Computed values

Calculations on a N interstitial in bixbyite indium(III) oxide (charge +1, spin 1, about C1 symmetry, nucleus: In with 5 O at 2.08 to 2.20 Å and 1 N at 2.25 Å, 2.25 Å from the atom with the most spin) with HSE06 (remark: the isotropic part lacks core polarization) yield a Fermi contact hyperfine parameter a of ¹¹⁵In of 18.2 MHz and an axial component of the ¹¹⁵In hyperfine tensor, (A∥ − a$_{iso}$)/2 of 10.8 MHz. Calculations on an O self-interstitial in IGZO (InGaZnO$_{4}$) (space group P2/m) (Ga and Zn ordered in rows, charge +1, spin 1/2, about Cs symmetry, nucleus: In with 6 O at 2.12 to 2.31 Å, 2.31 Å from the atom with the most spin) with HSE06 (remark: the state is in doubt; the isotropic part lacks core polarization) yield a Fermi contact hyperfine parameter a of ¹¹⁵In of -17.1 MHz and an axial component of the ¹¹⁵In hyperfine tensor, (A∥ − a$_{iso}$)/2 of -0.63 MHz.